formula & case & theory & remark & result \\
\hline
gas-phase reaction HN(CH3)2 + SiF(OSiH3)3 → HF + Si(OSiH3)3(N(CH3)2) & second reactant: a molecular model of a fluoride; surface modeled: silica & transition-state theory with Eckart tunneling on r2SCAN-D4//ωB97X-D3(BJ) & not checked against measurements & common logarithm of the high-pressure limiting rate coefficient in cm³ molecule⁻¹ s⁻¹ at 100 °C -24.1; common logarithm of the high-pressure limiting rate coefficient in cm³ molecule⁻¹ s⁻¹ at 200 °C -22.4; common logarithm of the high-pressure limiting rate coefficient in cm³ molecule⁻¹ s⁻¹ at 300 °C -21.2; common logarithm of the high-pressure limiting rate coefficient in cm³ molecule⁻¹ s⁻¹ at 400 °C -20.4 \\
gas-phase reaction CH3CH2SH + SiH(NH2)3 → H2 + Si(NH2)3(SCH2CH3) & second reactant: a molecular model of a hydride on nitride; surface modeled: silicon nitride & transition-state theory with Eckart tunneling on PW6B95-D3(BJ)//ωB97X-D3(BJ) & not checked against measurements & common logarithm of the high-pressure limiting rate coefficient in cm³ molecule⁻¹ s⁻¹ at 100 °C -36.0; common logarithm of the high-pressure limiting rate coefficient in cm³ molecule⁻¹ s⁻¹ at 200 °C -31.8; common logarithm of the high-pressure limiting rate coefficient in cm³ molecule⁻¹ s⁻¹ at 300 °C -29.0; common logarithm of the high-pressure limiting rate coefficient in cm³ molecule⁻¹ s⁻¹ at 400 °C -27.0 \\
gas-phase oxidative-addition pathway from Pt(PF3)3 + Si2H6 to Pt(SiH3)2(PF3)3 & - & transition-state theory with Eckart tunneling on PW6B95-D3(BJ)//ωB97X-D3(BJ) & the same calculation in ωB97M-V missed its lab check on rates; may be far slower at low pressure & common logarithm of the high-pressure limiting rate coefficient in cm³ molecule⁻¹ s⁻¹ at 100 °C -16.3; common logarithm of the high-pressure limiting rate coefficient in cm³ molecule⁻¹ s⁻¹ at 200 °C -16.0; common logarithm of the high-pressure limiting rate coefficient in cm³ molecule⁻¹ s⁻¹ at 300 °C -15.7; common logarithm of the high-pressure limiting rate coefficient in cm³ molecule⁻¹ s⁻¹ at 400 °C -15.5 \\
gas-phase reaction CoCp(CO) + Si(OH)(CH3)(OSiH3)2 → CoH(OSi(CH3)(OSiH3)2)Cp(CO) & second reactant: a molecular model of a silanol beside a methyl; surface modeled: a low-k organosilicate & transition-state theory with Eckart tunneling on PW6B95-D3(BJ)//ωB97X-D3(BJ) & not checked against measurements; needs a change of spin, so may be far slower & log10 of the high-pressure-limit rate constant (cm³ molecule⁻¹ s⁻¹) for the singlet pathway at 100 °C -29.6; log10 of the high-pressure-limit rate constant (cm³ molecule⁻¹ s⁻¹) for the singlet pathway at 200 °C -27.2; log10 of the high-pressure-limit rate constant (cm³ molecule⁻¹ s⁻¹) for the singlet pathway at 300 °C -25.6; log10 of the high-pressure-limit rate constant (cm³ molecule⁻¹ s⁻¹) for the singlet pathway at 400 °C -24.4 \\
gas-phase reaction Si(CH3)3(OCH3) + Si(NH2)(OSiH3)3 → Si(CH3)3(NHSi(OSiH3)3) + CH3OH & second reactant: a molecular model of an amino group on oxide; surface modeled: silicon oxynitride & transition-state theory with Eckart tunneling on r2SCAN-D4//ωB97X-D3(BJ) & not checked against measurements & common logarithm of the high-pressure limiting rate coefficient in cm³ molecule⁻¹ s⁻¹ at 100 °C -38.2; common logarithm of the high-pressure limiting rate coefficient in cm³ molecule⁻¹ s⁻¹ at 200 °C -34.1; common logarithm of the high-pressure limiting rate coefficient in cm³ molecule⁻¹ s⁻¹ at 300 °C -31.3; common logarithm of the high-pressure limiting rate coefficient in cm³ molecule⁻¹ s⁻¹ at 400 °C -29.4 \\
formation of Ti(SiBrCl2)Br3 from TiBr4 and SiCl2 via gas-phase insertion & - & transition-state theory with Eckart tunneling on r2SCAN-D4//ωB97X-D3(BJ) & the same calculation in ωB97M-V missed its lab check on rates; part of the path wasn't followed, so the barrier may be higher; may be far slower at low pressure & common logarithm of the high-pressure limiting rate coefficient in cm³ molecule⁻¹ s⁻¹ at 100 °C -17.3; common logarithm of the high-pressure limiting rate coefficient in cm³ molecule⁻¹ s⁻¹ at 200 °C -16.7; common logarithm of the high-pressure limiting rate coefficient in cm³ molecule⁻¹ s⁻¹ at 300 °C -16.2; common logarithm of the high-pressure limiting rate coefficient in cm³ molecule⁻¹ s⁻¹ at 400 °C -15.9 \\
gas-phase reaction Ru(C2H5)Cp(CO) + Si(OH)3(Si(OH)3) → Ru(Si(OH)3)2(C2H5)Cp(CO) & second reactant: a molecular model of an oxygen vacancy, which is an Si-Si bond; surface modeled: silica & transition-state theory with Eckart tunneling on PW6B95-D3(BJ)//ωB97X-D3(BJ) & not checked against measurements & common logarithm of the high-pressure limiting rate coefficient in cm³ molecule⁻¹ s⁻¹ at 100 °C -26.1; common logarithm of the high-pressure limiting rate coefficient in cm³ molecule⁻¹ s⁻¹ at 200 °C -24.2; common logarithm of the high-pressure limiting rate coefficient in cm³ molecule⁻¹ s⁻¹ at 300 °C -23.0; common logarithm of the high-pressure limiting rate coefficient in cm³ molecule⁻¹ s⁻¹ at 400 °C -22.2 \\
metathesis reaction SiH3N(CH3)2 + Al(CH3)2Cl → SiH2ClN(CH3)2 + AlH(CH3)2 in the gas phase & - & transition-state theory with Eckart tunneling on ωB97M-V//ωB97X-D3(BJ) & not checked against measurements & common logarithm of the high-pressure limiting rate coefficient in cm³ molecule⁻¹ s⁻¹ at 100 °C -22.3; common logarithm of the high-pressure limiting rate coefficient in cm³ molecule⁻¹ s⁻¹ at 200 °C -21.0; common logarithm of the high-pressure limiting rate coefficient in cm³ molecule⁻¹ s⁻¹ at 300 °C -20.0; common logarithm of the high-pressure limiting rate coefficient in cm³ molecule⁻¹ s⁻¹ at 400 °C -19.4 \\
the gas-phase ligand exchange SnCl4 + SiH2Cl2 → SnHCl3 + SiHCl3 & - & transition-state theory with Eckart tunneling on r2SCAN-D4//ωB97X-D3(BJ) & not checked against measurements & common logarithm of the high-pressure limiting rate coefficient in cm³ molecule⁻¹ s⁻¹ at 100 °C -31.2; common logarithm of the high-pressure limiting rate coefficient in cm³ molecule⁻¹ s⁻¹ at 200 °C -27.7; common logarithm of the high-pressure limiting rate coefficient in cm³ molecule⁻¹ s⁻¹ at 300 °C -25.5; common logarithm of the high-pressure limiting rate coefficient in cm³ molecule⁻¹ s⁻¹ at 400 °C -23.9 \\
homogeneous gas-phase reaction of the Ti(N(CH3)2)4 precursor with Si2H6 (silylated product Ti(N(CH3)2)3(SiH3), byproduct SiH3N(CH3)2) & - & transition-state theory with Eckart tunneling on PBE0-D3(BJ)//ωB97X-D3(BJ) & not checked against measurements; part of the path wasn't followed, so the barrier may be higher & common logarithm of the high-pressure limiting rate coefficient in cm³ molecule⁻¹ s⁻¹ at 100 °C -28.5; common logarithm of the high-pressure limiting rate coefficient in cm³ molecule⁻¹ s⁻¹ at 200 °C -26.0; common logarithm of the high-pressure limiting rate coefficient in cm³ molecule⁻¹ s⁻¹ at 300 °C -24.3; common logarithm of the high-pressure limiting rate coefficient in cm³ molecule⁻¹ s⁻¹ at 400 °C -23.0 \\
gas-phase conversion of HfCl4 to Hf(SiH3)Cl3 via silylation by Si2H6 with release of SiH3Cl & - & transition-state theory with Eckart tunneling on PW6B95-D3(BJ)//ωB97X-D3(BJ) & not checked against measurements & common logarithm of the high-pressure limiting rate coefficient in cm³ molecule⁻¹ s⁻¹ at 100 °C -33.8; common logarithm of the high-pressure limiting rate coefficient in cm³ molecule⁻¹ s⁻¹ at 200 °C -29.7; common logarithm of the high-pressure limiting rate coefficient in cm³ molecule⁻¹ s⁻¹ at 300 °C -27.0; common logarithm of the high-pressure limiting rate coefficient in cm³ molecule⁻¹ s⁻¹ at 400 °C -25.0 \\
the gas-phase ligand exchange Al(C2H5)3 + Si2H6 → AlH(C2H5)2 + CH3CH2SiH2SiH3 & - & transition-state theory with Eckart tunneling on PW6B95-D3(BJ)//ωB97X-D3(BJ) & not checked against measurements & common logarithm of the high-pressure limiting rate coefficient in cm³ molecule⁻¹ s⁻¹ at 100 °C -25.6; common logarithm of the high-pressure limiting rate coefficient in cm³ molecule⁻¹ s⁻¹ at 200 °C -23.4; common logarithm of the high-pressure limiting rate coefficient in cm³ molecule⁻¹ s⁻¹ at 300 °C -21.9; common logarithm of the high-pressure limiting rate coefficient in cm³ molecule⁻¹ s⁻¹ at 400 °C -20.9 \\
the gas-phase ligand exchange Ni(CH2CHCH2)2 + AlH3 → NiH(CH2CHCH2) + AlH2(CH2CHCH2) & - & transition-state theory with Eckart tunneling on r2SCAN-D4//ωB97X-D3(BJ) & not checked against measurements; in ωB97M-V at 300 °C it's limited by the products' separation, so only an upper bound; overstated, as the saddle lies below the reactants; the pair may be trapped as a complex & common logarithm of the high-pressure limiting rate coefficient in cm³ molecule⁻¹ s⁻¹ at 100 °C -24.4; common logarithm of the high-pressure limiting rate coefficient in cm³ molecule⁻¹ s⁻¹ at 200 °C -20.6; common logarithm of the high-pressure limiting rate coefficient in cm³ molecule⁻¹ s⁻¹ at 300 °C -18.2; common logarithm of the high-pressure limiting rate coefficient in cm³ molecule⁻¹ s⁻¹ at 400 °C -16.4 \\
gas-phase protolysis Cu(Me-amd) + N2H4 → Cu(NH2NH) + HMe-amd & HMe-amd: N,N'-dimethylacetamidine, Me-amd: N,N'-dimethylacetamidinate & transition-state theory with Eckart tunneling on r2SCAN-D4//ωB97X-D3(BJ) & the same calculation in ωB97M-V missed its lab check on rates; in ωB97M-V at 300 °C it's limited by the products' separation, so only an upper bound; overstated, as the saddle lies below the reactants; the pair may be trapped as a complex & common logarithm of the high-pressure limiting rate coefficient in cm³ molecule⁻¹ s⁻¹ at 100 °C -15.2; common logarithm of the high-pressure limiting rate coefficient in cm³ molecule⁻¹ s⁻¹ at 200 °C -13.7; common logarithm of the high-pressure limiting rate coefficient in cm³ molecule⁻¹ s⁻¹ at 300 °C -12.7; common logarithm of the high-pressure limiting rate coefficient in cm³ molecule⁻¹ s⁻¹ at 400 °C -11.9 \\
metathesis reaction RhF6 + AlCl3 → RhClF5 + AlCl2F in the gas phase & - & transition-state theory with Eckart tunneling on ωB97M-V//ωB97X-D3(BJ) & not checked against measurements; in ωB97M-V at 300 °C it's limited by collisions, so only an upper bound; a lower saddle may exist; overstated, as the saddle lies below the reactants; the pair may be trapped as a complex & common logarithm of the high-pressure limiting rate coefficient in cm³ molecule⁻¹ s⁻¹ at 100 °C -9.6; common logarithm of the high-pressure limiting rate coefficient in cm³ molecule⁻¹ s⁻¹ at 200 °C -9.6; common logarithm of the high-pressure limiting rate coefficient in cm³ molecule⁻¹ s⁻¹ at 300 °C -9.5; common logarithm of the high-pressure limiting rate coefficient in cm³ molecule⁻¹ s⁻¹ at 400 °C -9.5 \\
SiHCl3 + HI → SiHCl2I + HCl (gas-phase protonolysis) & - & transition-state theory with Eckart tunneling on ωB97M-V//ωB97X-D3(BJ) & this method missed its lab check on rates & common logarithm of the high-pressure limiting rate coefficient in cm³ molecule⁻¹ s⁻¹ at 100 °C -36.9; common logarithm of the high-pressure limiting rate coefficient in cm³ molecule⁻¹ s⁻¹ at 200 °C -31.8; common logarithm of the high-pressure limiting rate coefficient in cm³ molecule⁻¹ s⁻¹ at 300 °C -28.4; common logarithm of the high-pressure limiting rate coefficient in cm³ molecule⁻¹ s⁻¹ at 400 °C -26.0 \\
the gas-phase reaction Mo(MeCp)(CO)(NO) + Si(OH)(NH2)3 → MoH(OSi(NH2)3)(MeCp)(CO)(NO) & second reactant: a molecular model of a silanol on nitride; surface modeled: silicon nitride & transition-state theory with Eckart tunneling on ωB97M-V//ωB97X-D3(BJ) & not checked against measurements; overstated, as the saddle lies below the reactants & common logarithm of the high-pressure limiting rate coefficient in cm³ molecule⁻¹ s⁻¹ at 100 °C -14.3; common logarithm of the high-pressure limiting rate coefficient in cm³ molecule⁻¹ s⁻¹ at 200 °C -14.8; common logarithm of the high-pressure limiting rate coefficient in cm³ molecule⁻¹ s⁻¹ at 300 °C -15.1; common logarithm of the high-pressure limiting rate coefficient in cm³ molecule⁻¹ s⁻¹ at 400 °C -15.2 \\
gas-phase abstraction from NbBr5 by CH3 to form NbBr4 and CH3Br & - & transition-state theory with Eckart tunneling on r2SCAN-D4//ωB97X-D3(BJ) & not checked against measurements & common logarithm of the high-pressure limiting rate coefficient in cm³ molecule⁻¹ s⁻¹ at 100 °C -12.6; common logarithm of the high-pressure limiting rate coefficient in cm³ molecule⁻¹ s⁻¹ at 200 °C -12.5; common logarithm of the high-pressure limiting rate coefficient in cm³ molecule⁻¹ s⁻¹ at 300 °C -12.5; common logarithm of the high-pressure limiting rate coefficient in cm³ molecule⁻¹ s⁻¹ at 400 °C -12.4 \\
the gas-phase ligand exchange Rh(acac)(cod) + Al(CH3)3 → Rh(CH3)(cod) + Al(acac)(CH3)2 & acac: acetylacetonate, cod: 1,5-cyclooctadiene & transition-state theory with Eckart tunneling on PBE0-D3(BJ)//ωB97X-D3(BJ) & not checked against measurements; in ωB97M-V at 300 °C it's limited by collisions, so only an upper bound; one step's saddle wasn't found in DFT; overstated, as the saddle lies below the reactants & common logarithm of the high-pressure limiting rate coefficient in cm³ molecule⁻¹ s⁻¹ at 100 °C -9.5; common logarithm of the high-pressure limiting rate coefficient in cm³ molecule⁻¹ s⁻¹ at 200 °C -9.5; common logarithm of the high-pressure limiting rate coefficient in cm³ molecule⁻¹ s⁻¹ at 300 °C -9.9; common logarithm of the high-pressure limiting rate coefficient in cm³ molecule⁻¹ s⁻¹ at 400 °C -10.7 \\
gas-phase reaction CH3C(O)OH + cyclo[OSiH2OSiH2OSiH2OSiH2] → CH3C(O)OSiH2OSiH2OSiH2OSiH2OH & second reactant: a molecular model of a siloxane ring of four Si; surface modeled: silica & transition-state theory with Eckart tunneling on PW6B95-D3(BJ)//ωB97X-D3(BJ) & not checked against measurements & common logarithm of the high-pressure limiting rate coefficient in cm³ molecule⁻¹ s⁻¹ at 100 °C -22.6; common logarithm of the high-pressure limiting rate coefficient in cm³ molecule⁻¹ s⁻¹ at 200 °C -21.1; common logarithm of the high-pressure limiting rate coefficient in cm³ molecule⁻¹ s⁻¹ at 300 °C -20.1; common logarithm of the high-pressure limiting rate coefficient in cm³ molecule⁻¹ s⁻¹ at 400 °C -19.4 \\
gas-phase oxidative-addition pathway from IrCl(CO)2 + H2O to IrH(OH)Cl(CO)2 & - & transition-state theory with Eckart tunneling on PW6B95-D3(BJ)//ωB97X-D3(BJ) & the same calculation in ωB97M-V missed its lab check on rates; may be far slower at low pressure & common logarithm of the high-pressure limiting rate coefficient in cm³ molecule⁻¹ s⁻¹ at 100 °C -19.6; common logarithm of the high-pressure limiting rate coefficient in cm³ molecule⁻¹ s⁻¹ at 200 °C -18.4; common logarithm of the high-pressure limiting rate coefficient in cm³ molecule⁻¹ s⁻¹ at 300 °C -17.6; common logarithm of the high-pressure limiting rate coefficient in cm³ molecule⁻¹ s⁻¹ at 400 °C -17.0 \\
Pt(CH2CHCH2)2 + HCOOH → Pt(CH2CHCH2)(HCOO) + CH3CHCH2 (gas-phase protonolysis) & - & transition-state theory with Eckart tunneling on r2SCAN-D4//ωB97X-D3(BJ) & the same calculation in ωB97M-V missed its lab check on rates; part of the path wasn't followed, so the barrier may be higher & common logarithm of the high-pressure limiting rate coefficient in cm³ molecule⁻¹ s⁻¹ at 100 °C -18.4; common logarithm of the high-pressure limiting rate coefficient in cm³ molecule⁻¹ s⁻¹ at 200 °C -17.6; common logarithm of the high-pressure limiting rate coefficient in cm³ molecule⁻¹ s⁻¹ at 300 °C -17.1; common logarithm of the high-pressure limiting rate coefficient in cm³ molecule⁻¹ s⁻¹ at 400 °C -16.7 \\
In(CH3)3 + HCl → In(CH3)2Cl + CH4 (gas-phase protonolysis) & - & transition-state theory with Eckart tunneling on ωB97M-V//ωB97X-D3(BJ) & this method missed its lab check on rates & common logarithm of the high-pressure limiting rate coefficient in cm³ molecule⁻¹ s⁻¹ at 100 °C -15.4; common logarithm of the high-pressure limiting rate coefficient in cm³ molecule⁻¹ s⁻¹ at 200 °C -15.0; common logarithm of the high-pressure limiting rate coefficient in cm³ molecule⁻¹ s⁻¹ at 300 °C -14.7; common logarithm of the high-pressure limiting rate coefficient in cm³ molecule⁻¹ s⁻¹ at 400 °C -14.4 \\
the gas-phase reaction SiCl(CH3)3 + cyclo[CH2SiH2CH2SiH2] → Si(CH3)3(CH2SiH2CH2SiH2Cl) & second reactant: a molecular model of a carbosilane ring of two Si; surface modeled: a low-k organosilicate & transition-state theory with Eckart tunneling on ωB97M-V//ωB97X-D3(BJ) & not checked against measurements; another of the model's groups binds in the highest saddle, which may lie too low & common logarithm of the high-pressure limiting rate coefficient in cm³ molecule⁻¹ s⁻¹ at 100 °C -43.0; common logarithm of the high-pressure limiting rate coefficient in cm³ molecule⁻¹ s⁻¹ at 200 °C -37.2; common logarithm of the high-pressure limiting rate coefficient in cm³ molecule⁻¹ s⁻¹ at 300 °C -33.4; common logarithm of the high-pressure limiting rate coefficient in cm³ molecule⁻¹ s⁻¹ at 400 °C -30.6 \\